DFT results

crystal; space group; system; functional; remark; result
BaAlBO4; Cm; chromium substituting for aluminum (Cr_Al); the study of a defect (r2SCAN, against HSE06's band edges); -; defect's formation energy in mid-gap, under the growth that favours it 1.78 eV
rock-salt magnesium sulfide; Fm-3m; -; G0W0@r2SCAN; -; "calculated least direct gap by G0W0 with spin-orbit coupling 5.80 eV; calculated excess of the least direct gap over the band gap by G0W0 with spin-orbit coupling 0.94 eV"
stannite-type Cu2CdSnTe4; -; (001) surface; RPBE; relaxed again to a volume 9% larger than its try's; "adsorption energy of OH by RPBE 1.28 eV; adsorption energy of OOH by RPBE 4.38 eV; adsorption energy of OH less that of OOH by RPBE -3.107 eV"
Ba2CdB6O12; R-3; -; DFT-r2SCAN; -; "shear modulus 26 GPa; Young's modulus 69 GPa"
Zn5Al4; I4/mmm; -; DFT-r2SCAN; -; "density 5.29 g/cm³; energy above competing phases 40 meV/atom; cohesive energy 2.37 eV/atom; states at Fermi level 0.28 per eV per atom"
Nd3S2Br5; Pnma; Zr on Nd's site; the study of a defect in HSE06 (with r2SCAN+rVV10's lattice and size correction); 4f levels left out; "defect's acceptor level by HSE06, above the valence-band top 3.53 eV; defect's deepest level by HSE06, from the nearer band edge 1.28 eV; dopant donor level below the conduction-band bottom, by HSE06 1.28 eV"
C4N6; Cmce; -; evGW0 from r2SCAN; -; least direct gap by evGW0 4.97 eV
NbSe7F48; R-3; -; DFT-r2SCAN; -; bulk modulus 6 GPa
MgTiPt2; P4/mmm; (110) surface; DFT-r2SCAN; -; work function 4.38 eV
Ce3GeO8; I-42m; -; DFT-r2SCAN; -; volume 13.1 Å³ per atom
Nb2W3; I4/mmm; (110) surface; DFT-r2SCAN; -; surface energy 3.04 J/m²
ZrTi2O; Cmmm; -; DFT-r2SCAN; -; "shear modulus 98 GPa; Young's modulus 242 GPa"
double perovskite Cs2NaScF6; -; (111) surface; band alignment (HSE06, as a correction to r2SCAN+rVV10); about 1.7 eV less on a face of like energy; margin for making hydrogen at pH 7 by HSE06 5.47 eV
Y16MgRu15O48; P-1; -; DFT-r2SCAN; -; energy of formation -2.49 eV per atom
La3ScO6; R-3; interstitial Cl; r2SCAN, against HSE06's band edges; -; "defect's donor level, below the conduction-band bottom 3.99 eV; defect's deepest level, from the nearer band edge 1.65 eV; defect's acceptor level, above the valence-band top 1.65 eV"
Li2SiS3; Cmc2_1; -; derived from HSE06, and from the study of self-trapping (r2SCAN, with the carrier's self-interaction removed), with any spin-orbit correction; -; calculated band gap, with any spin-orbit shift, less the depth of the self-trapped hole's level 3.01 eV
scandium oxysulfide (Sc2O2S); P6_3/mmc; (0001) surface; r2SCAN+rVV10; about 0.5 eV more on a face of like energy; "semilocal electron affinity 3.19 eV; semilocal ionisation energy 5.54 eV"
Ca5Ga2Bi6; Pbam; -; r2SCAN+rVV10; -; "shear modulus 23 GPa; Young's modulus 58 GPa"
In7WSe20; P1; (110) surface; r2SCAN+rVV10; -; surface energy 0.21 J/m²
Mn9Fe4Ga11; Cmmm; -; DFT-r2SCAN; -; mean energy of a set of vacancies 0.25 eV
LiMgAs; F-43m; -; DFT-HSE06; -; energy of formation -0.85 eV per atom
NbMo2O6; P4_2/mnm; -; DFT-PBEsol; -; energy of formation -2.17 eV per atom
MgZnSi2As4; I-4; antimony substituting for silicon (Sb_Si); r2SCAN, against HSE06's band edges; -; "defect's donor level, below the conduction-band bottom 0.54 eV; defect's acceptor level, above the valence-band top 1.71 eV; defect's deepest level, from the nearer band edge 0.54 eV"
TaWSi4; P4/mmm; (103) surface; DFT-r2SCAN; -; work function 4.36 eV
double perovskite Ca3ReO6; -; -; DFT-r2SCAN; -; volume 12.8 Å³ per atom
Sc23Al40PO96; C222; -; DFT-HSE06; -; calculated band gap 4.59 eV
HgCdTeS; R3m; interstitial Hg; a hydrogen-like model (on r2SCAN+rVV10's band mass); a hydrogen-like estimate; "defect's donor level by HSE06, below the conduction-band bottom 0.01 eV; defect's deepest level by HSE06, from the nearer band edge 0.03 eV"
KCd4As3; R-3m; (0001) surface; DFT-r2SCAN; -; surface energy 0.41 J/m²
Y3N2; R-3m; -; DFT-r2SCAN; -; bulk modulus 100 GPa
Ba2HgO3; R-3m; -; DFT-HSE06; -; "calculated least direct gap 3.52 eV; calculated band gap with spin-orbit coupling 3.44 eV"
Sc6CuAl3; C2/m; -; DFT-r2SCAN; -; "mean surface energy of the equilibrium shape 1.35 J/m²; share of the equilibrium shape on its main form of face 22 %; flatness of the equilibrium shape 1.042; elongation of the equilibrium shape 1.01; sphericity of the equilibrium shape 0.96; formation energy of a 5 nm particle -0.109 eV per atom"
PbNi2F9; P321; -; DFT-r2SCAN; -; "shear modulus 30 GPa; Young's modulus 69 GPa"